DFT results

DFT-HSE06 predicts that Mg3Hf3Cu3Zn2In (Imm2) has a formation energy of -0.10 eV/atom.
DFT-PBEsol predicts that AgSb2 (P-3m1, trigonal) has a volume of 24.5 Å³/atom.
DFT-PBEsol gives Cd2SnPbPAs3 (P1, triclinic) a shear modulus (Hill average) of 22.66 GPa, a Young's modulus (Hill average) of 59.58 GPa, a Poisson's ratio (Hill average) of 0.315, a longitudinal speed of sound in a polycrystal of 3.739 km/s, a transverse speed of sound in a polycrystal of 1.944 km/s and an elastic Debye temperature of 213.5 K.
DFT-HSE06 predicts that LiSrCuF6 (P312, trigonal) (+2.25% uniaxial strain along [1-100]) has a net magnetic moment of 0.22 μB/atom.
rVV10 gives P4SeS (P-1) a volume of 21.7 Å³/atom.
PBEsol+D3 predicts that GaAl2As3 (P3m1, trigonal) (+2.4% biaxial strain in the (11-20) plane, other dimensions held) has a computed smallest direct gap of 0.836 eV.
DFT-r2SCAN predicts that EuZn3In (I4mm, tetragonal) has a volume of 21.1 Å³/atom.
SevenNet-0 (machine-learned potential) predicts that Ba2GaAl7 (P-4m2, tetragonal) has a shear modulus (Hill average) of 12.97 GPa, a Young's modulus (Hill average) of 35.40 GPa, an elastic constant C11 of 62.10 GPa, an elastic constant C12 of 24.83 GPa, an elastic constant C13 of 38.53 GPa and an elastic constant C33 of 70.55 GPa.